PbSnSSe (space group R3̄m) was studied in DFT-PBEsol, where its VRH shear modulus G equals 32.18 GPa, its Hill Young's modulus EH equals 81.28 GPa, its elastic constant C11 equals 97.71 GPa, its elastic constant C12 equals 29.21 GPa, its elastic constant C13 equals 44.48 GPa and its elastic constant C33 equals 82.70 GPa.